Q: What does B2GP-PLYP-D3(BJ)//ωB97X-D3(BJ) give for the reaction Pt(CO)4(g) + e⁻ → Pt(CO)3⁺(g) + CO(g) + 2e⁻ (remark: not checked against measurements)?
A: The thermochemical threshold at 0 K is 9.40 eV.

Task: estimate the r²SCAN result for nitrogen substituting for oxygen in amorphous gallium zinc oxide with Ga:Zn = 1:2 (charge +1, as N bonded to an O, with O bonded to Zn at 1.96 Å, Ga at 2.02 Å, and N bonded to Ga at 1.94 Å, Zn at 1.99 Å, Zn at 2.01 Å) (remark: a learned potential made the glass; the holes would rather be in the valence band).
Answer: O–N bond length 1.529 angstrom, highest harmonic LVM wavenumber of the defect in a rigid host 760 cm-1, q_Bader of that O -0.91 e and q_Bader of that N -0.87 e